According to HSE06, Sn3WTe2S2Se4 in Pm (on the lattice of Mo3WTe2S2Se4) has a calculated bandgap energy of 0.0 eV.

According to HSE06, Nb3VMoC5 in Cm has a N(E) within ~0.2 eV of EF of 0.324 states/eV per atom.